Calculated properties

HISS gives AgHF2 in P63/mmc (+1.6% biaxial strain in the (0001) plane) (remark: doubtful) a hole mass (harmonic mean over directions) of 4.685 m_e. DFT-PBEsol gives Ca$_{2}$Al$_{3}$GaTe$_{8}$ in C2 (remark: doubtful: it relaxed to a cell whose proportions differ from the given one's by over 8%) a hole mass (harmonic mean over directions) of 1.091 m_e.